Simulation summary

Crystal; Symmetry; Theory; Remark; Heat of formation [eV atom⁻¹]
Mg₃WAs₃; Cmcm, No. 63; LDA; -; -0.07
Zr4SnC2Sb; P-6m2; PBEsol; -; -0.89
MgZr₂Ge; P4/mmm, No. 123; PBEsol; -; -0.34
SrMnRuP₂; I4̄m2, No. 119; PET-OMat-S (machine-learned potential); not the ground state; -0.84